First-principles data

## MgZnNa4Si2Se8 (space group Amm2)
MACE-MPA-0 (machine-learned potential) results
mean atomic volume: 27.7 A^3/atom

## MgPb3S3Se (space group R3m)
BLYP results
effective mass of electrons: 0.30 m_e

## LiBrI6 (space group R-3m)
LDA results
computed lowest direct band-gap energy E_dir: 0.959 eV

## WInO4 (space group P-3m1)
vdW-DF results
remark: doubtful
effective mass of electrons: 2.63 m_e

## Zn2SnGeAs4 (space group Fmm2)
PET-OMat-S (machine-learned potential) results
energy per atom referenced to the I-4 atomic arrangement: 1.679 meV atom⁻¹

## Nb2Pb (space group I4/mmm)
PBEsol+DMFT results
maximum dynamically screened moment of a d shell in the paramagnetic state: 0.082 Bohr magnetons
largest unscreened (instantaneous) d-shell local moment: 1.754 Bohr magnetons
ratio of the quasiparticle effective mass to the band mass: 1.124

## BaZrHf2O7 (space group C2)
r2SCAN results
hole conductivity effective mass (directional harmonic mean): 2.102 m_e

## SnPtS2Te2 (space group P2/m)
rev-vdW-DF2 results
remark: doubtful: it relaxed to a cell whose proportions differ from the given one's by over 8%
mean atomic volume: 25.0 A^3/atom

## Al4Si2SeS (space group Aem2)
r2SCAN results
mean atomic volume: 22.5 A^3/atom

## Ta2Nb4As3Bi3 (space group Cm)
WC results
average DOS within approximately ±0.4 eV of the Fermi level: 0.443 states/eV per atom

## Cs2SnF6 (cesium hexafluorostannate(IV)) (space group Fm-3m)
PBEsol results
mean atomic volume: 21.3 A^3/atom

## Ba2Sc2O5 (space group P4/mmm), P = 6 GPa
HSE06 results
remark: doubtful: two programs disagree under PBEsol
computed lowest direct band-gap energy E_dir: 3.043 eV

## Ca6SO2Cl6 (space group P-31m)
SevenNet-l3i5+D3(BJ) (machine-learned potential) results
second-order elastic constant C44: 9.61 GPa
Poisson's ratio from the Hill-averaged bulk and shear moduli: 0.300

## Ba2GdSbO6 (space group Fm-3m)
HSE06 results
remark: doubtful
hole conductivity effective mass (directional harmonic mean): 1.471 m_e

## LiAgCrO4 (space group I-4)
GW (G0W0 from HSE06) results
strong optical absorption onset E_onset at 10 μm⁻¹: 4.726 eV
R at 589 nm: 10.90 %
optical constant n at 589 nm: 1.986
optical constant k at λ = 589 nm: 0.000
optical constant n at 193 nm: 1.994
optical constant k at λ = 193 nm: 0.456

## Ge3Bi2Se6 (space group R3m), P = 0.5 GPa
r²SCAN+rVV10 results
relative volume variation: -1.575 %